Relaxed structures from a DFT study of the reaction F* + H* → HF(g) (recombinative desorption) at the two atoms of one dimer (Si-F and Si-H) on otherwise clean Si(001)-2×1

They can include metastable forms and reference structures, such as a clean host or a free molecule. Learned potentials proposed many of the starting structures, and made any amorphous part.

A slab (FH33Si112), relaxed in r2SCAN+rVV10 with the first 64 atoms held:
146
Lattice="15.3748 0 0 0 15.3748 0 0 0 22.5" pbc="T T F"
H 1.922 0.789 6
H 5.766 0.789 6
H 9.609 0.789 6
H 13.453 0.789 6
H 1.922 3.055 6
H 5.766 3.055 6
H 9.609 3.055 6
H 13.453 3.055 6
H 1.922 4.633 6
H 5.766 4.633 6
H 9.609 4.633 6
H 13.453 4.633 6
H 1.922 6.899 6
H 5.766 6.899 6
H 9.609 6.899 6
H 13.453 6.899 6
H 1.922 8.476 6
H 5.766 8.476 6
H 9.609 8.476 6
H 13.453 8.476 6
H 1.922 10.742 6
H 5.766 10.742 6
H 9.609 10.742 6
H 13.453 10.742 6
H 1.922 12.32 6
H 5.766 12.32 6
H 9.609 12.32 6
H 13.453 12.32 6
H 1.922 14.586 6
H 5.766 14.586 6
H 9.609 14.586 6
H 13.453 14.586 6
Si 1.922 1.922 6.968
Si 5.766 1.922 6.968
Si 9.609 1.922 6.968
Si 13.453 1.922 6.968
Si 1.922 5.766 6.968
Si 5.766 5.766 6.968
Si 9.609 5.766 6.968
Si 13.453 5.766 6.968
Si 1.922 9.609 6.968
Si 5.766 9.609 6.968
Si 9.609 9.609 6.968
Si 13.453 9.609 6.968
Si 1.922 13.453 6.968
Si 5.766 13.453 6.968
Si 9.609 13.453 6.968
Si 13.453 13.453 6.968
Si 0 1.922 8.327
Si 3.844 1.922 8.327
Si 7.687 1.922 8.327
Si 11.531 1.922 8.327
Si 0 5.766 8.327
Si 3.844 5.766 8.327
Si 7.687 5.766 8.327
Si 11.531 5.766 8.327
Si 0 9.609 8.327
Si 3.844 9.609 8.327
Si 7.687 9.609 8.327
Si 11.531 9.609 8.327
Si 0 13.453 8.327
Si 3.844 13.453 8.327
Si 7.687 13.453 8.327
Si 11.531 13.453 8.327
Si 3.861 0 9.687
Si 7.623 0 9.682
Si 11.544 0 9.687
Si 15.31 0 9.681
Si 3.904 3.841 9.679
Si 7.673 3.843 9.687
Si 11.586 3.845 9.689
Si 15.355 3.843 9.685
Si 3.861 7.687 9.684
Si 7.63 7.687 9.678
Si 11.56 7.687 9.678
Si 15.313 7.687 9.681
Si 3.903 11.533 9.679
Si 7.673 11.532 9.687
Si 11.586 11.53 9.689
Si 15.355 11.532 9.685
Si 1.89 0 10.94
Si 9.574 0 10.944
Si 1.951 3.843 10.938
Si 1.892 7.687 10.94
Si 9.592 7.687 10.924
Si 1.951 11.532 10.938
Si 9.633 3.852 10.961
Si 9.633 11.524 10.961
Si 5.739 0 11.146
Si 13.425 0 11.141
Si 5.79 3.835 11.132
Si 13.479 3.845 11.143
Si 5.743 7.687 11.133
Si 13.432 7.687 11.143
Si 5.79 11.54 11.132
Si 13.479 11.529 11.143
Si 1.922 1.922 12.265
Si 9.607 1.919 12.278
Si 1.924 5.764 12.266
Si 9.647 5.786 12.266
Si 1.924 9.611 12.265
Si 9.648 9.588 12.266
Si 1.922 13.453 12.266
Si 9.607 13.456 12.28
Si 13.456 1.92 12.549
Si 5.752 5.758 12.529
Si 5.751 9.616 12.529
Si 13.456 13.454 12.549
Si 5.769 1.921 12.557
Si 13.451 5.764 12.552
Si 13.452 9.611 12.552
Si 5.769 13.453 12.556
Si 0.109 1.814 13.803
Si 7.794 1.802 13.822
Si 3.736 2.029 13.803
Si 11.431 2.02 13.807
Si 3.737 5.654 13.801
Si 11.422 5.715 13.8
Si 7.79 5.797 13.755
Si 0.108 5.871 13.797
Si 0.108 9.501 13.798
Si 7.79 9.577 13.754
Si 3.737 9.722 13.801
Si 11.422 9.659 13.8
Si 3.737 13.346 13.803
Si 11.432 13.356 13.808
Si 0.109 13.559 13.803
Si 7.793 13.573 13.823
Si 2.85 0 14.536
Si 0.993 3.844 14.535
Si 8.729 3.808 14.534
Si 2.861 7.688 14.534
Si 0.994 11.529 14.536
Si 8.728 11.566 14.534
Si 10.54 0 14.552
Si 8.492 7.687 14.984
Si 10.896 7.687 14.983
Si 10.938 3.862 15.228
Si 10.937 11.513 15.226
Si 0.627 -0.001 15.263
Si 8.313 0 15.288
Si 3.217 3.842 15.264
Si 0.636 7.686 15.254
Si 3.218 11.533 15.265
H 11.367 7.688 16.399
F 7.89 7.687 16.476

A slab (FH33Si112), relaxed in r2SCAN+rVV10 with the first 64 atoms held:
146
Lattice="15.3748 0 0 0 15.3748 0 0 0 25" pbc="T T F"
H 1.922 0.789 6
H 5.766 0.789 6
H 9.609 0.789 6
H 13.453 0.789 6
H 1.922 3.055 6
H 5.766 3.055 6
H 9.609 3.055 6
H 13.453 3.055 6
H 1.922 4.633 6
H 5.766 4.633 6
H 9.609 4.633 6
H 13.453 4.633 6
H 1.922 6.899 6
H 5.766 6.899 6
H 9.609 6.899 6
H 13.453 6.899 6
H 1.922 8.476 6
H 5.766 8.476 6
H 9.609 8.476 6
H 13.453 8.476 6
H 1.922 10.742 6
H 5.766 10.742 6
H 9.609 10.742 6
H 13.453 10.742 6
H 1.922 12.32 6
H 5.766 12.32 6
H 9.609 12.32 6
H 13.453 12.32 6
H 1.922 14.586 6
H 5.766 14.586 6
H 9.609 14.586 6
H 13.453 14.586 6
Si 1.922 1.922 6.968
Si 5.766 1.922 6.968
Si 9.609 1.922 6.968
Si 13.453 1.922 6.968
Si 1.922 5.766 6.968
Si 5.766 5.766 6.968
Si 9.609 5.766 6.968
Si 13.453 5.766 6.968
Si 1.922 9.609 6.968
Si 5.766 9.609 6.968
Si 9.609 9.609 6.968
Si 13.453 9.609 6.968
Si 1.922 13.453 6.968
Si 5.766 13.453 6.968
Si 9.609 13.453 6.968
Si 13.453 13.453 6.968
Si 0 1.922 8.327
Si 3.844 1.922 8.327
Si 7.687 1.922 8.327
Si 11.531 1.922 8.327
Si 0 5.766 8.327
Si 3.844 5.766 8.327
Si 7.687 5.766 8.327
Si 11.531 5.766 8.327
Si 0 9.609 8.327
Si 3.844 9.609 8.327
Si 7.687 9.609 8.327
Si 11.531 9.609 8.327
Si 0 13.453 8.327
Si 3.844 13.453 8.327
Si 7.687 13.453 8.327
Si 11.531 13.453 8.327
Si 3.862 0 9.687
Si 7.623 0 9.682
Si 11.545 0 9.687
Si 15.312 0 9.681
Si 3.903 3.841 9.679
Si 7.673 3.843 9.687
Si 11.587 3.845 9.689
Si 15.356 3.843 9.685
Si 3.86 7.687 9.684
Si 7.629 7.687 9.678
Si 11.56 7.687 9.678
Si 15.314 7.687 9.681
Si 3.903 11.533 9.679
Si 7.673 11.532 9.687
Si 11.587 11.53 9.689
Si 15.356 11.532 9.685
Si 1.892 0 10.94
Si 9.574 0 10.944
Si 1.951 3.842 10.941
Si 1.893 7.687 10.94
Si 9.591 7.688 10.923
Si 1.951 11.532 10.94
Si 9.633 3.851 10.96
Si 9.633 11.525 10.961
Si 5.74 0 11.146
Si 13.425 0 11.141
Si 5.79 3.834 11.132
Si 13.48 3.845 11.143
Si 5.742 7.687 11.134
Si 13.432 7.687 11.144
Si 5.79 11.54 11.132
Si 13.481 11.53 11.143
Si 1.923 1.92 12.268
Si 9.613 1.918 12.279
Si 1.921 5.764 12.267
Si 9.648 5.786 12.264
Si 1.922 9.61 12.266
Si 9.648 9.589 12.264
Si 1.924 13.454 12.269
Si 9.614 13.458 12.281
Si 13.459 1.92 12.548
Si 5.751 5.757 12.529
Si 5.75 9.616 12.53
Si 13.46 13.454 12.549
Si 5.769 1.922 12.557
Si 13.453 5.763 12.552
Si 13.453 9.611 12.553
Si 5.769 13.453 12.556
Si 0.11 1.812 13.805
Si 7.796 1.802 13.819
Si 3.736 2.028 13.805
Si 11.435 2.017 13.808
Si 3.736 5.653 13.801
Si 11.423 5.717 13.8
Si 7.79 5.797 13.753
Si 0.107 5.87 13.801
Si 0.108 9.501 13.801
Si 7.79 9.578 13.753
Si 3.736 9.721 13.802
Si 11.422 9.659 13.799
Si 3.738 13.347 13.806
Si 11.437 13.358 13.81
Si 0.112 13.562 13.806
Si 7.796 13.575 13.821
Si 2.85 0 14.545
Si 0.996 3.842 14.535
Si 8.736 3.808 14.529
Si 2.859 7.687 14.535
Si 0.996 11.529 14.537
Si 8.733 11.567 14.53
Si 10.544 0 14.556
Si 8.491 7.687 14.984
Si 10.894 7.688 14.984
Si 10.945 3.861 15.226
Si 10.942 11.513 15.225
Si 0.624 -0.001 15.271
Si 8.314 0.001 15.286
Si 3.218 3.841 15.265
Si 0.634 7.686 15.259
Si 3.219 11.533 15.266
H 11.363 7.688 16.401
F 7.887 7.688 16.476

A slab (H32Si112), relaxed in r2SCAN+rVV10 with the first 64 atoms held:
144
Lattice="15.3748 0 0 0 15.3748 0 0 0 25" pbc="T T F"
H 1.922 0.789 6
H 5.766 0.789 6
H 9.609 0.789 6
H 13.453 0.789 6
H 1.922 3.055 6
H 5.766 3.055 6
H 9.609 3.055 6
H 13.453 3.055 6
H 1.922 4.633 6
H 5.766 4.633 6
H 9.609 4.633 6
H 13.453 4.633 6
H 1.922 6.899 6
H 5.766 6.899 6
H 9.609 6.899 6
H 13.453 6.899 6
H 1.922 8.476 6
H 5.766 8.476 6
H 9.609 8.476 6
H 13.453 8.476 6
H 1.922 10.742 6
H 5.766 10.742 6
H 9.609 10.742 6
H 13.453 10.742 6
H 1.922 12.32 6
H 5.766 12.32 6
H 9.609 12.32 6
H 13.453 12.32 6
H 1.922 14.586 6
H 5.766 14.586 6
H 9.609 14.586 6
H 13.453 14.586 6
Si 1.922 1.922 6.968
Si 5.766 1.922 6.968
Si 9.609 1.922 6.968
Si 13.453 1.922 6.968
Si 1.922 5.766 6.968
Si 5.766 5.766 6.968
Si 9.609 5.766 6.968
Si 13.453 5.766 6.968
Si 1.922 9.609 6.968
Si 5.766 9.609 6.968
Si 9.609 9.609 6.968
Si 13.453 9.609 6.968
Si 1.922 13.453 6.968
Si 5.766 13.453 6.968
Si 9.609 13.453 6.968
Si 13.453 13.453 6.968
Si 0 1.922 8.327
Si 3.844 1.922 8.327
Si 7.687 1.922 8.327
Si 11.531 1.922 8.327
Si 0 5.766 8.327
Si 3.844 5.766 8.327
Si 7.687 5.766 8.327
Si 11.531 5.766 8.327
Si 0 9.609 8.327
Si 3.844 9.609 8.327
Si 7.687 9.609 8.327
Si 11.531 9.609 8.327
Si 0 13.453 8.327
Si 3.844 13.453 8.327
Si 7.687 13.453 8.327
Si 11.531 13.453 8.327
Si 3.861 0 9.688
Si 7.624 0 9.682
Si 11.546 0 9.689
Si 15.312 0 9.681
Si 3.901 3.842 9.678
Si 7.668 3.84 9.68
Si 11.589 3.844 9.686
Si 15.35 3.844 9.688
Si 3.861 7.687 9.686
Si 7.642 7.687 9.685
Si 11.561 7.687 9.682
Si 15.313 7.687 9.682
Si 3.901 11.533 9.678
Si 7.669 11.534 9.68
Si 11.588 11.531 9.686
Si 15.35 11.531 9.688
Si 1.891 -0.001 10.942
Si 9.575 0 10.946
Si 1.948 3.842 10.938
Si 9.628 3.836 10.944
Si 1.892 7.687 10.943
Si 9.601 7.687 10.945
Si 1.948 11.532 10.937
Si 9.628 11.539 10.944
Si 5.741 0 11.145
Si 13.428 0 11.142
Si 5.79 3.834 11.128
Si 5.75 7.687 11.13
Si 13.435 7.687 11.148
Si 5.79 11.54 11.128
Si 13.474 3.849 11.152
Si 13.474 11.526 11.152
Si 1.926 1.923 12.267
Si 9.611 1.918 12.277
Si 1.923 5.762 12.267
Si 9.671 5.76 12.264
Si 1.923 9.612 12.267
Si 9.671 9.615 12.263
Si 1.926 13.451 12.268
Si 9.612 13.457 12.278
Si 5.748 5.759 12.525
Si 5.747 9.615 12.525
Si 5.77 1.924 12.554
Si 13.458 1.919 12.552
Si 13.441 5.769 12.566
Si 13.441 9.606 12.566
Si 5.77 13.45 12.553
Si 13.458 13.456 12.552
Si 0.113 1.814 13.806
Si 7.794 1.804 13.818
Si 3.742 2.033 13.803
Si 11.433 2.018 13.808
Si 3.738 5.652 13.802
Si 7.783 5.751 13.761
Si 11.414 5.755 13.829
Si 0.106 5.87 13.801
Si 0.106 9.503 13.801
Si 7.782 9.623 13.76
Si 11.414 9.621 13.828
Si 3.737 9.725 13.802
Si 3.742 13.342 13.803
Si 11.433 13.358 13.809
Si 0.113 13.558 13.806
Si 7.794 13.571 13.818
Si 2.867 0 14.537
Si 10.532 0.001 14.544
Si 0.998 3.845 14.538
Si 8.765 3.789 14.538
Si 2.866 7.688 14.531
Si 8.836 7.687 14.519
Si 0.999 11.528 14.538
Si 8.763 11.585 14.538
Si 10.967 3.867 15.227
Si 0.646 7.686 15.249
Si 11.022 7.688 15.173
Si 10.966 11.509 15.227
Si 0.646 -0.001 15.259
Si 8.306 0 15.278
Si 3.224 3.843 15.269
Si 3.225 11.533 15.273
